NaScBi2O6 in R3, rhombohedral, Sb substituting for Bi (Sb_Bi) (site 1 of 2), 1 in 8 by HSE (remark: doubtful: it includes the strain energy of another functional's geometry) -> ΔE_sub -2.54 eV
PtPd3Te8 in C2/m, Br substituting for Te (site 2 of 3), 1 in 24 by GGA-PBEsol -> ΔE_sub 0.12 eV
B2 TiCo, Li substituting for Ti (Li_Ti), 1 in 16 by r²SCAN -> ΔE_sub 1.23 eV
IrSn in P-3m1, trigonal, Lu substituting for Sn (Lu_Sn), 1 in 18 by PET-OMat-S (machine-learned potential) -> ΔE_sub -0.92 eV
V12AuSi3 in Pmmm, orthorhombic, Fe substituting for vanadium (Fe_V) (site 4 of 5), 1 in 24 by GGA-PBEsol -> ΔE_sub -0.12 eV
Co2HfSi2 in I4/mmm, tetragonal, Li substituting for Hf (Li_Hf), 1 in 5 by r²SCAN -> ΔE_sub 2.10 eV
Mo5B3 in Fmmm, orthorhombic, Ga substituting for B (Ga_B) (10-fold site), 1 in 12 by MACE-MPA-0 (machine-learned potential) -> ΔE_sub 0.44 eV
In4Ga4P3As5 in P3m1, trigonal, S substituting for P (S_P) (next to 3 Ga and 1 In), 1 in 9 by r²SCAN -> ΔE_sub 0.23 eV
ScAl2CNO in R-3m, rhombohedral, Lu substituting for Sc (Lu_Sc) (next to 6 C), 1 in 6 by PET-OMat-S (machine-learned potential) -> ΔE_sub 0.41 eV
GeSi3 in P3m1, trigonal, B substituting for Si (B_Si) (site 3 of 6), 1 in 24 by r²SCAN -> ΔE_sub 0.84 eV
silver tetrathiophosphate in Pmn21, orthorhombic, Cr substituting for Ag (Cr_Ag) (site 1 of 2), 1 in 12 by r2SCAN+rVV10 (remark: doubtful: it includes the strain energy of another functional's geometry) -> ΔE_sub -0.07 eV
Zr5SnGe2 in Fmmm, orthorhombic, Sb substituting for Ge (Sb_Ge), 1 in 8 by GGA-PBEsol -> ΔE_sub 0.40 eV
Pt5GaBi in P4/mmm, Sn substituting for Bi, 1 in 4 by r2SCAN+SOC (remark: doubtful: it includes the strain energy of another functional's geometry) -> ΔE_sub -1.26 eV
Pd2AgSn4 in R-3m, rhombohedral, Sb substituting for Sn (Sb_Sn) (10-fold site), 1 in 16 by vdW-DF-cx (remark: doubtful: it includes the strain energy of another functional's geometry) -> ΔE_sub 0.25 eV
Nb2W2S7Te in P3m1, trigonal, Sb substituting for W (Sb_W) (site 2 of 2), 1 in 6 by HSE06+D3(BJ) (remark: doubtful: the cells may differ in a second way, such as a distortion that only some of them made, so their differences needn't come from the stated change) -> ΔE_sub 4.94 eV
NbMoN in P3m1, trigonal, Pb substituting for Nb (Pb_Nb), 1 in 9 by LDA (remark: doubtful: it includes the strain energy of another functional's geometry) -> ΔE_sub 3.60 eV
Be2Ge2P3As in C2, monoclinic, Ga substituting for Be (Ga_Be), 1 in 8 by r²SCAN -> ΔE_sub 1.01 eV
D022 NbPd3 in I4/mmm, Zn substituting for Pd (site 2 of 2), 1 in 27 by HSE -> ΔE_sub 0.50 eV
AuNi5Te8 in I-4m2, tetragonal, Co substituting for Ni (Co_Ni) (4-fold site), 1 in 10 by MS1 (remark: doubtful: it includes the strain energy of another functional's geometry) -> ΔE_sub 0.55 eV
Ag2MnI4 in P-42m, tetragonal, Cu substituting for Mn (Cu_Mn), 1 in 4 by MACE-MPA-0 (machine-learned potential) (remark: doubtful: it includes the strain energy of another functional's geometry) -> ΔE_sub 0.98 eV
RbCl2F in Cm, Br substituting for F, 1 in 9 by SevenNet-0 (machine-learned potential) -> ΔE_sub 1.52 eV
TaNb2AlB8 in P6/mmm, hexagonal, Ti substituting for Ta (Ti_Ta), 1 in 4 by HSE -> ΔE_sub -1.52 eV
RhNiSi2 in P4mm, tetragonal, Ge substituting for Si (Ge_Si) (next to 4 Ni, 2 Rh and 4 Si), 1 in 16 by HSE -> ΔE_sub 0.57 eV
Ru3Sn7 in Im-3m, cubic, Fe substituting for Sn (Fe_Sn) (7-fold site), 1 in 28 by MACE-MPA-0 (machine-learned potential) -> ΔE_sub 1.39 eV